First-principles data

With HSE12, we obtain for a neutral Sn interstitial in SnGe5 (P-3m1) (36-atom cell) (remark: doubtful: the cell, or its vacuum, may be too small for this result) a density of states within about 0.4 eV of the Fermi level of 0.133 states/eV per atom.

Calculations on HfZr2PtAuNiAl3 (Imm2) with DFT (r2SCAN) yield a density of states within about 0.4 eV of the Fermi level of 0.500 states/eV per atom and an energy of mixing from HfZr2Pt2NiAl3 and HfZr2Au2NiAl3 in the Amm2 structure of 4.116 meV/atom.

Calculations on Mg15Sb (P-6m2) with DFT-PBEsol yield a density of states within about 0.4 eV of the Fermi level of 0.412 states/eV per atom.

Calculations on a Ga dopant on a Ge site in Ni5GeSi (P4/mmm) (1 in 4) with DFT (LDA) yield a density of states within about 0.4 eV of the Fermi level of 0.633 states/eV per atom.

Calculations on a neutral missing vanadium atom in Al5Co4V (P4/mmm) (40-atom cell) with DFT-PBEsol yield a density of states within about 0.4 eV of the Fermi level of 0.522 states/eV per atom.

With DFT-PBEsol, we obtain for a Re dopant on a Ta site in cubic Laves phase Cr2Ta (1 in 8) a density of states within about 0.4 eV of the Fermi level of 1.129 states/eV per atom.

With DFT (r2SCAN), we obtain for Te substituting for Bi in In3Bi3Se8 (R-3m) (1 in 6) a density of states within about 0.4 eV of the Fermi level of 0.233 states/eV per atom.

Calculations on Sc7Y7TeSe13 (R3) with DFT-PBEsol yield a density of states within about 0.4 eV of the Fermi level of 0.546 states/eV per atom.

Calculations on a neutral Cu-on-Pd antisite (next to 3 Cu, 5 In and 3 Ni) in PdNiCuIn2 (P3m1) (30-atom cell) with DFT-PBEsol yield a density of states within about 0.4 eV of the Fermi level of 0.488 states/eV per atom.

Calculations on a Sc dopant on a Pt site (site 2 of 2) in D022 Pt3V (1 in 27) with DFT (r2SCAN) yield a density of states within about 0.4 eV of the Fermi level of 0.776 states/eV per atom, a spin polarisation near the Fermi level of 41.44 %, a net spin moment of the cell of 10.34 μB and a largest spin moment on one atom of 1.550 μB.

Calculations on a neutral missing B atom in Ni7B3 (P6_3mc) (40-atom cell) with optPBE-vdW yield a density of states within about 0.4 eV of the Fermi level of 0.693 states/eV per atom.

With vdW-DF-C09, we obtain for Cu2Ni5Co3 (P3m1) a density of states within about 0.4 eV of the Fermi level of 1.102 states/eV per atom, a spin polarisation near the Fermi level of -64.05 % and a largest spin moment on one atom of 1.625 μB.

With DFT (r2SCAN), we obtain for AlNiRh2 (P4/mmm) (remark: doubtful: the average over energy may be far from the value at the Fermi level itself, and can even change the other way) a density of states within about 0.4 eV of the Fermi level of 0.881 states/eV per atom.

With DFT (r2SCAN), we obtain for V3Ti5N2 (I4/mmm) a density of states within about 0.4 eV of the Fermi level of 0.711 states/eV per atom, a shear modulus (Hill average) of 102.9 GPa, a Young's modulus (Hill average) of 262.1 GPa, a highest zone-centre vibration of the computed cell of 657.9 cm⁻¹, a Poisson's ratio (Hill average) of 0.274 and a longitudinal speed of sound in a polycrystal of 7.981 km/s.

Calculations on an As dopant on a Se site (next to 1 Bi and 3 In) in BiIn2Se4 (Imma) (1 in 16) with TM yield a density of states within about 0.4 eV of the Fermi level of 0.219 states/eV per atom.

With DFT (r2SCAN), we obtain for a neutral Sb-on-Sc antisite defect in HfScSb (P4/nmm) (24-atom cell) a density of states within about 0.4 eV of the Fermi level of 0.762 states/eV per atom.